Simulation summary

| crystal | method | remark | log10 of the forward rate constant in s⁻¹ (200 °C, per site at unit coverages) | log10 of the forward rate constant in s⁻¹ (300 °C, per site at unit coverages) | log10 of the forward rate constant in s⁻¹ (400 °C, per site at unit coverages) | log10 of the backward rate constant in s⁻¹ (300 °C, per site at unit coverages) |
|---|---|---|---|---|---|---|
| reaction HF* + O* → OH* + F* on Al/Cu-terminated θ-CuAl2(101) | harmonic transition-state theory on optB88-vdW//rev-vdW-DF2 | the same calculation in rev-vdW-DF2 missed its lab check on barriers | 11.2 | 11.2 | 11.2 | 5.1 |